[HSE] 4H-SiC, Si_C-Mg_Si complex, 4H polytype, charge +1, spin 1/2, on the hexagonal site of Si and the quasi-cubic site of C, about Cs symmetry, nucleus: Mg with 6 C at 1.97 to 2.59 Å and 5 Si at 2.32 to 2.54 Å, part of the defect, 2.46 Å from the atom with the most spin (remark: this charge is never the stable one; the isotropic part lacks core polarization): A_iso(²⁵Mg) = 1.02 MHz, anisotropic ²⁵Mg hyperfine coupling constant b (A∥ = a + 2b) = -0.28 MHz
[r2SCAN on HSE06 geometries] MgO [Fm-3m, #225], H_i-F_O complex, charge +1, spin 1/2, about C3v symmetry, nucleus: Mg with 1 H at 2.00 Å and 6 O at 2.08 to 2.16 Å, 2.0 Å from the atom with the most spin (remark: this charge is never the stable one; the isotropic part lacks core polarization): A_iso(²⁵Mg) = 3.07 MHz, anisotropic ²⁵Mg hyperfine coupling constant b (A∥ = a + 2b) = -0.17 MHz
[r2SCAN on HSE06 geometries] wurtzite AlN [P63mc, #186], Mg_Al-Ge_Al complex, charge -1, spin 1/2, about C1 symmetry, nucleus: Mg with 4 N at 2.02 to 2.06 Å, part of the defect, 3.24 Å from the atom with the most spin (remark: this charge is never the stable one; the isotropic part lacks core polarization): A_iso(²⁵Mg) = -0.01 MHz, anisotropic ²⁵Mg hyperfine coupling constant b (A∥ = a + 2b) = -0.06 MHz
[r2SCAN on HSE06 geometries] wurtzite GaN [P63mc], Al on Ga's site next to Mg on Ga's site, charge 0, spin 1/2, about C1 symmetry, nucleus: Mg with 4 N at 2.04 to 2.05 Å, part of the defect, 2.05 Å from the atom with the most spin (remark: may not be the lowest state of this charge; not fully relaxed; the cell is far too small for this state; the isotropic part lacks core polarization): A_iso(²⁵Mg) = 1.19 MHz, anisotropic ²⁵Mg hyperfine coupling constant b (A∥ = a + 2b) = -0.15 MHz